Compound & Space group & Functional & Formation energy [eV/atom] & measured \\
\hline
LaNiIO6 & P312 & r²SCAN & -1.60 & - \\
Rb$_{2}$NaAmCl$_{6}$ & No. 12 & r2SCAN+rVV10 & -2.33 & - \\
C$_{6}$H$_{10}$Cl$_{2}$N$_{2}$O & No. 2 & r2SCAN+rVV10 & -0.39 & - \\
Rb$_{2}$NaTiCl$_{6}$ & No. 12 & r2SCAN+U+rVV10 & -2.12 & - \\
MnRu$_{5}$Al$_{6}$ & No. 65 & r²SCAN & -0.72 & - \\
VO(PO$_{4}$) & No. 129 & r2SCAN+rVV10 & -2.46 & VO(PO4) (phase not stated): formation enthalpy -1658.5 kJ/mol (298 K) \\
CuScSnS3 & P21/m & r²SCAN & -1.12 & - \\
Lu$_{5}$Rh$_{3}$ & No. 193 & r²SCAN & -0.79 & - \\
CaCu3MnRu3O12 & R-3 & r2SCAN+U & -1.45 & - \\
Mg$_{3}$Rh$_{2}$Pd & No. 123 & r²SCAN & -0.58 & - \\
V2Fe3Ge & P63/mmc & r²SCAN & -0.10 & - \\
SmYbS$_{3}$ & No. 63 & r²SCAN & -2.23 & - \\